MgCdHgS3 (space group Cm), neutral Cd-on-Mg antisite (site 2 of 2), 24-atom cell by HISS => calculated widest band gap in the vicinity of the Fermi level 2.346 eV, calculated energy separation between the highest filled and lowest empty states 2.346 eV
rock-salt PbSe (space group Fm-3m), Ca substituting for Pb, 1 in 16 by HISS+SOC => calculated widest band gap in the vicinity of the Fermi level 0.252 eV, calculated energy separation between the highest filled and lowest empty states 0.252 eV; vs experiment: undoped PbSe (cubic, Fm-3m): band gap 0.27 eV (300 K)